Computed values

At the DD-PBE0 on HSE06 geometries level, Cu on Al's site in alpha-Al2O3 (R-3c) (charge -1, spin 1/2, about C1 symmetry, nucleus: Al with 6 O at 1.84 to 1.98 Å, 3.54 Å from the atom with the most spin) (remark: the isotropic part lacks core polarization) shows an isotropic component of the aluminum-27 hyperfine interaction of 2.37 MHz and an axial part b of the aluminum-27 hyperfine interaction (A∥ = A_iso + 2b) of 0.69 MHz.

At the PBEsol on HSE06 geometries level, the C(N)–H(i) pair in wurtzite AlN (P6_3mc) (charge -1, spin 1/2, about Cs symmetry, nucleus: Al with 4 N at 1.85 to 1.90 Å, 4.06 Å from the atom with the most spin, mean of 2 alike) (remark: this charge is never the stable one; the isotropic part lacks core polarization) shows an isotropic component of the aluminum-27 hyperfine interaction of 18.6 MHz and an axial part b of the aluminum-27 hyperfine interaction (A∥ = A_iso + 2b) of 1.12 MHz.